r2SCAN meta-GGA run on low-density amorphous structure of InGaZnO4 at 5.53 grams per cubic centimetre, O atom (bonded to 2 In and 1 Ga; 3.28 Å from the defect) at an O vacancy holding one H (charge -1; as H on metal; the missing O was bonded to 1 In and 2 Ga; nearest metals Ga at 1.6 Å, In at 2.3 Å, Ga at 2.6 Å, Zn at 3.5 Å and Ga at 3.5 Å) (remark: such values missed their lab check; a learned potential made the glass; metals trap two of the electrons, and in HSE06 such forms are almost never as stable as charge +1; includes a lasting rearrangement of the glass) finished: ¹⁷O C_Q = 4.92 MHz, electric-field-gradient (EFG) asymmetry η = 0.64